Computed values

Compound, Symmetry, Method, Result
Ti2FeIr2CuIn2, P-4m2, r2SCAN, size of the spin moment per iron atom with spin-orbit interaction included 2.61 Bohr magnetons
MnWF6, R-3, r²SCAN+U, size of the spin moment per manganese atom with spin-orbit interaction included 4.27 Bohr magnetons; size of the spin moment per tungsten atom with spin-orbit interaction included 0.91 Bohr magnetons; net spin moment μS from a spin-orbit calculation 3.06 μB per formula unit
CoHf6N4, Cmcm, r2SCAN, size of the spin moment per cobalt atom with spin-orbit interaction included 0.82 Bohr magnetons
NaAg2TeCl8, P2/m, r²SCAN+rVV10, size of the spin moment per silver atom with spin-orbit interaction included 0.21 Bohr magnetons; net spin moment μS from a spin-orbit calculation 1.00 μB per formula unit
Sc2TaCo3, Cmmm, r2SCAN, size of the spin moment per scandium atom with spin-orbit interaction included 0.26 Bohr magnetons; size of the spin moment per tantalum atom with spin-orbit interaction included 0.22 Bohr magnetons; size of the spin moment per cobalt atom with spin-orbit interaction included 1.29 Bohr magnetons; net spin moment μS from a spin-orbit calculation 2.09 μB per formula unit
NbWCr2, Fm-3m, r2SCAN, size of the spin moment per niobium atom with spin-orbit interaction included 0.21 Bohr magnetons; size of the spin moment per tungsten atom with spin-orbit interaction included 0.26 Bohr magnetons; size of the spin moment per chromium atom with spin-orbit interaction included 0.60 Bohr magnetons; net spin moment μS from a spin-orbit calculation 0.62 μB per formula unit
Ni3PtCu3, P63/m, r2SCAN, size of the spin moment per nickel atom with spin-orbit interaction included 0.66 Bohr magnetons; size of the spin moment per platinum atom with spin-orbit interaction included 0.29 Bohr magnetons; net spin moment μS from a spin-orbit calculation 2.05 μB per formula unit
TiTaNb2, P4/mmm, r2SCAN, size of the spin moment per titanium atom with spin-orbit interaction included 0.87 Bohr magnetons
TlReCl6, C2/c, r²SCAN+rVV10, size of the spin moment per rhenium atom with spin-orbit interaction included 1.23 Bohr magnetons; net spin moment μS from a spin-orbit calculation 1.94 μB per formula unit
TiMnIrAl, I-4m2, r2SCAN, size of the spin moment per manganese atom with spin-orbit interaction included 3.62 Bohr magnetons
Sr3Mn2PuO9, C2/m, r²SCAN+U, size of the spin moment per manganese atom with spin-orbit interaction included 2.96 Bohr magnetons; size of the spin moment per plutonium atom with spin-orbit interaction included 2.58 Bohr magnetons
Ta2VB6, P6/mmm, r2SCAN, size of the spin moment per vanadium atom with spin-orbit interaction included 1.09 Bohr magnetons; net spin moment μS from a spin-orbit calculation 1.19 μB per formula unit
Ra2Cu2US5, C2/m, r2SCAN, size of the spin moment per uranium atom with spin-orbit interaction included 1.81 Bohr magnetons
NiRuSbO6, P-31c, r²SCAN+U, size of the spin moment per nickel atom with spin-orbit interaction included 1.72 Bohr magnetons; size of the spin moment per ruthenium atom with spin-orbit interaction included 1.48 Bohr magnetons
Na2AmCl6, P42/mnm, r²SCAN+rVV10, size of the spin moment per americium atom with spin-orbit interaction included 4.87 Bohr magnetons
BiZnIn2O6, R3, r2SCAN, size of the spin moment per oxygen atom with spin-orbit interaction included 0.11 Bohr magnetons
Na3Cu2US6, C2/m, r2SCAN, size of the spin moment per copper atom with spin-orbit interaction included 0.22 Bohr magnetons; net spin moment μS from a spin-orbit calculation 0.97 μB per formula unit
K2Li2PuO4, C2/m, r2SCAN, size of the spin moment per plutonium atom with spin-orbit interaction included 3.36 Bohr magnetons
MnGaPa2O8, C2/m, r2SCAN, size of the spin moment per manganese atom with spin-orbit interaction included 3.22 Bohr magnetons
Ni5Pt6Ga, Cmmm, r2SCAN, size of the spin moment per platinum atom with spin-orbit interaction included 0.29 Bohr magnetons; net spin moment μS from a spin-orbit calculation 6.04 μB per formula unit
MnFe2Pt5, Cmmm, r2SCAN, size of the spin moment per manganese atom with spin-orbit interaction included 3.91 Bohr magnetons; size of the spin moment per iron atom with spin-orbit interaction included 3.51 Bohr magnetons
NaUSb2S6, R3, r²SCAN+rVV10, size of the spin moment per uranium atom with spin-orbit interaction included 1.09 Bohr magnetons; net spin moment μS from a spin-orbit calculation 0.93 μB per formula unit
MnPt2Cu6, C2/m, r2SCAN, size of the spin moment per manganese atom with spin-orbit interaction included 3.87 Bohr magnetons
Ra2YRuO6, Fm-3m, r2SCAN, size of the spin moment per ruthenium atom with spin-orbit interaction included 1.57 Bohr magnetons